{"compound": "single added Zn atom in borophosphosilicate glass of composition B:P:Si = 3:2:14", "system": "net charge +2, mean of per-cell minimum-energy sites", "method": "DFT (r2SCAN)", "remark": "this method missed its lab check; the glass is a bond-switching model", "distance from Zn to its nearest neighbor [Å]": 1.87}
{"compound": "an extra Zn atom in amorphous GeO2", "system": "charge +1, mean over cells' lowest sites", "method": "DFT (r2SCAN)", "remark": "this method missed its lab check; a learned potential made the glass; charge or spin leaves the guest in some cells", "distance from Zn to its nearest neighbor [Å]": 1.92}
{"compound": "cubic W", "space_group": "#229", "system": "Zn solute substituting for W at the 71° mixed dislocation with Burgers vector 1/2⟨111⟩, 1/2⟨111⟩(110) slip system, dislocation line along ⟨111⟩, one defect every 8.2 Å along the dislocation", "method": "DFT-PBEsol", "nearest-neighbor distance of Zn in the bulk [Å]": 2.75, "Löwdin partial charge of Zn in bulk material [e]": 1.11}
{"compound": "cubic AlAs", "space_group": "#216", "system": "Zn_Al substitutional defect at a 30° Shockley partial with As core, Burgers vector 1/6⟨112⟩, line along ⟨110⟩, glide plane (111), core structure: glide set, with its core atoms paired along the line, one defect per 16.1 Å of line", "method": "DFT (r2SCAN)", "distance between zinc and its closest atom in the bulk, charge -1 [Å]": 2.45, "Löwdin charge of Zn in the bulk, charge state -1 [e]": 1.26}